Simulation summary

Crystal, Symmetry, Case, expt., Method, Remark, Result
ordered Si₀.₅Ge₀.₅C, "P4/mmm, #123", "(110) facet, 8.5 Å film", -, DFT (PBE), doubtful, average DOS within approximately ±0.2 eV of the Fermi level 0.374 states/eV per atom
NaLiTaNbO6, R3, -, -, PW91, -, max. Γ phonon freq. (computed cell) 773.2 cm-1
CoNiSi₄, "P4/nmm, #129", "(100) facet, 5.6 Å film", -, DFT (PBE), -, electron work function 4.90 eV
r-BN, R3m, "sheet, 1 layer", "BN (cubic, F-43m): electron affinity = -0.3 eV", HSE06@PBE, -, conduction band minimum below the vacuum level 0.98 eV